First-principles data

α-quartz SiO₂(0001) with a geminal silanol density of 9.7 nm⁻², etch step (*O)2SiF2 + CHF3(g) → (*O)SiF3 + *OCHF2 (CHF3 breaking the Si-O back bond), 1.44 nm² surface cell / r2SCAN+rVV10 (remark: so low a frequency is only rough) / TS imaginary frequency (lower bound): 106 cm⁻¹
(2×1) Si(100) with H on every dimer atom, one each, etch step (*Si)2(*SiH)SiH + HF(g) + NH3(g) → (*Si)2(*SiH)SiF + H2(g) + NH3(g) (HF replacing H, with NH3 as the proton's relay), 1.18 nm² surface cell / r2SCAN+rVV10 (remark: the saddle covers only a later part of the step) / lower bound on the magnitude of the transition-state imaginary frequency: 647 cm⁻¹